First-principles data

Calculations on the reaction Y-O-H* + Zr(NMe2)4 → Y-O-Zr(NMe2)3* + HNMe2 (next cycle's ligand exchange; following O-H* + YCp3 → O-Y(C5H5)2* + CpH and then O-Y(C5H5)2* + H2O → O-Y(C5H5)(OH)* + CpH and then O-Y(C5H5)(OH)* + H2O → O-Y(OH)2* + CpH; the grafted Y is bonded to three O and one OH of the surface) on α-cristobalite SiO2(101) with 4.9 single silanols per nm² (1.63 nm² cell) with rev-vdW-DF2//r²SCAN+rVV10 (remark: not checked against measurements; a surface group had already gained or lost an atom, unlike in the equation; the starting fragment isn't quite the equation's) yield an adsorption energy before reaction (negative if bound) of -1.78 eV, a reaction energy (from the separated reactants to the separated products) of -1.32 eV, a reaction energy (from the separated reactants to the adsorbed products, before desorption) of -2.19 eV and a desorption energy of the gaseous product of 0.87 eV.